Simulation summary

r²SCAN gives Ni₅Pt (space group P6̄2m, #189) a mean interband ε2 from 800 to 2500 nm of 44.
r²SCAN predicts that Sc3Fe7Co2 (space group R-3m) has a magnetisation of 1.22 T and a spin polarisation at Fermi level of -48 %.
r²SCAN predicts that Sc₂ZnSi₂ (space group C2/m, #12) has a reflectance (450 nm) of 49 %, a reflectance (550 nm) of 48 %, a reflectance (633 nm) of 48 % and a reflectance (650 nm) of 48 %.
r2SCAN+rVV10 predicts that BaMnSiSe4 (space group P21/m) has an elastic constant (C11) of 61.6 GPa, an elastic constant (C12) of 17.2 GPa, an elastic constant (C13) of 30.0 GPa, an elastic constant (C22) of 68.3 GPa, an elastic constant (C23) of 11.8 GPa and an elastic constant (C33) of 76.8 GPa.
r2SCAN+rVV10 gives ordered LaSb₀.₈As₀.₂ (space group I4/mmm, #139) an interband ε2 (3 eV) of 11 and an interband ε2 (5 eV) of 9.9.
r²SCAN gives La₆CoRh (space group R3̄, #148) a resistivity times mean free path along worst axis of 25.3 ×10⁻¹⁶ Ω m².
r²SCAN gives Bi₂Ti₃(PO₄)₆ (space group R3, #146) a gap slope with pressure of 46.2 meV/GPa, a calculated gap slope with log volume of -2.74 eV, a calculated least direct gap slope with log volume of -2.99 eV and a hydrostatic bulk modulus of 59.3 GPa.
r2SCAN+rVV10 gives As₂Te₂Se (space group R3̄m, #166) an electrons per atom (filled shells, As 4s) of 1.9, a band centre from the valence band top (filled shells, As 4s) of -10.54 eV, an electrons per atom (filled shells, As 4p) of 2.9, an electrons per atom (filled shells, Te 5s) of 1.9, a band centre from the valence band top (filled shells, Te 5s) of -11.12 eV and an electrons per atom (filled shells, Te 5p) of 4.1.
r²SCAN predicts that CaPd₄GaSn₂ (space group R3̄m, #166) has a mean Bader basin volume (Ca) of 14.2 Å³, a mean Bader basin volume (Pd) of 20.7 Å³, a mean Bader basin volume (Ga) of 12.1 Å³ and a mean Bader basin volume (Sn) of 21.4 Å³.
r²SCAN predicts that YbFe₂P₂ (space group I4/mmm, #139) has a states at the Fermi level of 0.59 per eV per atom.
r²SCAN gives Ti₇GaN₂ (space group Fm3̄m, #225) a mean Bader basin volume (Ti) of 13.2 Å³, a mean Bader basin volume (Ga) of 24.7 Å³ and a mean Bader basin volume (N) of 11.7 Å³.
r2SCAN+rVV10 predicts that C₆H₁₀Cl₂CuN₁₄ (space group P2₁/c, #14) has a calculated least direct gap of 1.59 eV.